Compound, Case, Method, Change in vacuum level on adsorption (after minus before) [eV]
hydroxylated α-Al2O3(0001) (15.3 bridging OH/nm²), "intact adsorbed Si(OEt)4, at a coverage of 0.73/nm²", r2SCAN on r2SCAN+rVV10 geometries, -0.26